AgAuF<sub>6</sub> [#132]
functional: DFT-PBE
formation energy: -1.02 eV per atom

Cu9O10 [P2/m]
functional: DFT-r2SCAN
formation energy: -0.71 eV per atom

Li<sub>2</sub>MgSnSe<sub>4</sub> [#82]
functional: HSEsol
formation energy: -1.06 eV per atom

Ca2ThI6 [P3m1]
functional: r2SCAN+rVV10
formation energy: -1.61 eV per atom

Zr<sub>2</sub>AlB<sub>3</sub> [#164]
functional: DFT-r2SCAN
formation energy: -0.82 eV per atom

chalcopyrite CuInSe<sub>2</sub>
functional: r2SCAN+rVV10
formation energy: -0.54 eV per atom
lab value: formation enthalpy = -200 kJ/mol

Gd<sub>3</sub>Zn<sub>11</sub> [#71]
functional: DFT-PBE
formation energy: -0.34 eV per atom

LiFe<sub>2</sub>F<sub>6</sub> [#5]
functional: DFT-r2SCAN
formation energy: -2.68 eV per atom

CsBi<sub>2</sub>CuS<sub>4</sub> [#36]
functional: r2SCAN+rVV10
formation energy: -0.67 eV per atom

Sm<sub>5</sub>CuBi<sub>3</sub> [#62]
functional: DFT-r2SCAN
formation energy: -0.81 eV per atom

MnTiBr<sub>5</sub> [#12]
functional: r2SCAN+U+rVV10
formation energy: -1.32 eV per atom

Sc<sub>3</sub>Tl [#221]
functional: DFT-r2SCAN
formation energy: -0.28 eV per atom